DFT results

According to DFT-PBEsol, defective monoclinic HfO2 (P21/c) containing non-charge-compensated O vacancies, 4.69% of O sites (no external stress, supercell composition Hf32O61) (remark: not checked against measurements) has a total energy relative to the ferroelectric orthorhombic phase (Pca21) of -48.6 meV per formula unit.
According to r2SCAN+rVV10, HfO2 with the monoclinic P21/c structure and dual cation substitution by Al (12.5%) and Nb (12.5%) (fully relaxed Hf24Al4Nb4O64 supercell, one special quasi-random structure) (remark: not checked against measurements) has a total energy relative to the ferroelectric orthorhombic phase (Pca21) of -52.7 meV per formula unit.
At the HSE06 on r2SCAN+rVV10 geometries level, t-ZrO2:Gd (P42/nmc) with 18.8% Gd on the cation sublattice and 4.69% charge-compensating V_O on the O sublattice (fully relaxed Zr26Gd6O61 supercell, one special quasi-random structure) (remark: the same calculation in r2SCAN+rVV10 missed its lab check; the polar phase is strongly distorted; a more distorted form of the stress-free polar phase is lower; nearer to cubic than to tetragonal) shows a total energy relative to the ferroelectric orthorhombic phase (Pca21) of -65.0 meV per formula unit.
At the DFT-PBEsol level, t-HfO2:Sr (P42/nmc) with 3.12% Sr on the cation sublattice and 1.56% charge-compensating V_O on the O sublattice (fully relaxed Hf31SrO63 supercell, one special quasi-random structure) (remark: the same calculation in r2SCAN+rVV10 missed its lab check; the tetragonal cell is distorted, and is tetragonal only on average) shows a total energy relative to the ferroelectric orthorhombic phase (Pca21) of 39.4 meV per formula unit.
According to DFT (LDA), monoclinic (P21/c) Hf0.5Zr0.5O2 with C on 3.12% of the cation sites (stress-free, one quasi-random Zr16Hf15CO64 cell) (remark: not checked against measurements) has a total energy relative to the ferroelectric orthorhombic phase (Pca21) of -45.2 meV per formula unit.
At the r2SCAN+rVV10 level, (La, Al)-codoped HfO2 in the antipolar Pbca structure (3.12% and 3.12% cation substitution, respectively, with compensating vacancies at 1.56% of O sites) (fully relaxed Hf30LaAlO63 supercell, one special quasi-random structure) (remark: not checked against measurements) shows a total energy relative to the ferroelectric orthorhombic phase (Pca21) of -21.2 meV per formula unit.
According to r2SCAN+rVV10, t-HfO2:La (P42/nmc) with 12.5% La on the cation sublattice and 3.12% charge-compensating V_O on the O sublattice (fully relaxed Hf28La4O62 supercell, one special quasi-random structure) (remark: this method missed its lab check; the tetragonal cell is distorted, and is tetragonal only on average; nearer to cubic than to tetragonal) has a total energy relative to the ferroelectric orthorhombic phase (Pca21) of -13.0 meV per formula unit.
According to DFT (LDA), antipolar orthorhombic (Pbca) Hf0.5Zr0.5O2 with uncompensated vacancies on 3.12% of the O sites (stress-free, one quasi-random Hf16Zr16O62 cell) (remark: not checked against measurements) has a total energy relative to the ferroelectric orthorhombic phase (Pca21) of -18.2 meV per formula unit.
According to DFT (LDA), antipolar orthorhombic Pbca Hf0.5Zr0.5O2 with a lutetium cation fraction of 6.25% and a compensating oxygen-vacancy concentration of 1.56% of O sites (fully relaxed Hf15Zr15Lu2O63 supercell, one special quasi-random structure) (remark: not checked against measurements) has a total energy relative to the ferroelectric orthorhombic phase (Pca21) of -12.6 meV per formula unit.
According to DFT-r2SCAN, tetragonal (P42/nmc) Hf0.5Zr0.5O2 with Sr on 3.12% of the cation sites and compensating vacancies on 1.56% of the O sites (stress-free, one quasi-random Zr16Hf15SrO63 cell) (remark: the same calculation in r2SCAN+rVV10 missed its lab check; the tetragonal cell is distorted, and is tetragonal only on average) has a total energy relative to the ferroelectric orthorhombic phase (Pca21) of 34.6 meV per formula unit.
At the DFT (LDA) level, Y,Si-codoped m-HfO2 (P21/c), 12.5% Y and 6.25% Si per cation site, compensating V_O on 3.12% of O sites (fully relaxed Hf26Y4Si2O62 supercell, one special quasi-random structure) (remark: not checked against measurements; the polar phase is strongly distorted) shows a total energy relative to the ferroelectric orthorhombic phase (Pca21) of -16.8 meV per formula unit.
At the r2SCAN+rVV10 level, (Y, Ga)-codoped Hf0.5Zr0.5O2 in the antipolar Pbca structure (3.12% and 3.12% cation substitution, respectively, with compensating vacancies at 1.56% of O sites) (fully relaxed Hf15Zr15YGaO63 supercell, one special quasi-random structure) (remark: not checked against measurements) shows a total energy relative to the ferroelectric orthorhombic phase (Pca21) of -14.3 meV per formula unit.
According to r2SCAN+rVV10, non-polar orthorhombic (Pbcn) Hf0.5Zr0.5O2 with Ga on 12.5% of the cation sites and Ta on 12.5% of the cation sites (stress-free, one quasi-random Hf12Zr12Ga4Ta4O64 cell) (remark: not checked against measurements) has a total energy relative to the ferroelectric orthorhombic phase (Pca21) of 17.4 meV per formula unit.
According to DFT-PBEsol, (La, Al)-codoped ZrO2 in the antipolar Pbca structure (3.12% and 3.12% cation substitution, respectively, with compensating vacancies at 1.56% of O sites) (fully relaxed Zr30LaAlO63 supercell, one special quasi-random structure) (remark: not checked against measurements) has a total energy relative to the ferroelectric orthorhombic phase (Pca21) of -14.8 meV per formula unit.
According to DFT-r2SCAN, the non-polar Pbcn phase of HfO2 with 12.5% of the cations replaced by Te (fully relaxed Hf28Te4O64 supercell, one special quasi-random structure) (remark: not checked against measurements) has a total energy relative to the ferroelectric orthorhombic phase (Pca21) of 34.4 meV per formula unit.
According to DFT (LDA), monoclinic (P21/c) Hf0.5Zr0.5O2 with Ta on 6.25% of cation sites and N on 3.12% of anion sites (fully relaxed Hf15Zr15Ta2O62N2 supercell, one special quasi-random structure) (remark: not checked against measurements) has a total energy relative to the ferroelectric orthorhombic phase (Pca21) of -51.0 meV per formula unit.
According to DFT-r2SCAN, antipolar orthorhombic Pbca Hf0.5Zr0.5O2 with an ytterbium cation fraction of 12.5% and a compensating oxygen-vacancy concentration of 3.12% of O sites (fully relaxed Hf14Zr14Yb4O62 supercell, one special quasi-random structure) (remark: not checked against measurements) has a total energy relative to the ferroelectric orthorhombic phase (Pca21) of -1.1 meV per formula unit.
At the HSE06 on r2SCAN+rVV10 geometries level, ZrO2 with the monoclinic P21/c structure and dual cation substitution by In (3.12%) and Ta (3.12%) (fully relaxed Zr30InTaO64 supercell, one special quasi-random structure) (remark: not checked against measurements) shows a total energy relative to the ferroelectric orthorhombic phase (Pca21) of -59.2 meV per formula unit.
At the HSE06 on r2SCAN+rVV10 geometries level, tetragonal (P42/nmc) HfO2 with Ti on 3.12% of the cation sites (stress-free, one quasi-random Hf31TiO64 cell) (remark: the same calculation in r2SCAN+rVV10 missed its lab check) shows a total energy relative to the ferroelectric orthorhombic phase (Pca21) of 66.6 meV per formula unit.
According to DFT-PBEsol, tetragonal ZrO2 (P42/nmc) with cation sites 6.25% occupied by Si and O sites 3.12% vacant, uncompensated (fully relaxed Zr30Si2O62 supercell, one special quasi-random structure) (remark: the same calculation in r2SCAN+rVV10 missed its lab check) has a total energy relative to the ferroelectric orthorhombic phase (Pca21) of -17.3 meV per formula unit.
At the DFT (LDA) level, tetragonal Hf0.5Zr0.5O2 in P42/nmc with Gd at 12.5% and Ti at 6.25% of the cation sites and O vacancies at 3.12% of the O sites for charge neutrality (fully relaxed Hf13Zr13Gd4Ti2O62 supercell, one special quasi-random structure) (remark: the same calculation in r2SCAN+rVV10 missed its lab check; the polar phase is strongly distorted; the tetragonal cell is distorted, and is tetragonal only on average) shows a total energy relative to the ferroelectric orthorhombic phase (Pca21) of -28.4 meV per formula unit.
According to DFT-r2SCAN, Hf0.5Zr0.5O2, tetragonal, S.G. P42/nmc, cation sites 12.5% Gd and 12.5% Ta (fully relaxed Hf12Zr12Gd4Ta4O64 supercell, one special quasi-random structure) (remark: the same calculation in r2SCAN+rVV10 missed its lab check) has a total energy relative to the ferroelectric orthorhombic phase (Pca21) of -5.0 meV per formula unit.
According to DFT-PBEsol, antipolar orthorhombic Pbca Hf0.5Zr0.5O2 with a boron cation fraction of 6.25% and a compensating oxygen-vacancy concentration of 1.56% of O sites (fully relaxed Hf15Zr15B2O63 supercell, one special quasi-random structure) (remark: not checked against measurements) has a total energy relative to the ferroelectric orthorhombic phase (Pca21) of -2.6 meV per formula unit.
At the DFT-r2SCAN level, non-polar orthorhombic (Pbcn) HfO2 with Cd on 6.25% of the cation sites and compensating vacancies on 3.12% of the O sites (stress-free, one quasi-random Hf30Cd2O62 cell) (remark: not checked against measurements) shows a total energy relative to the ferroelectric orthorhombic phase (Pca21) of 72.7 meV per formula unit.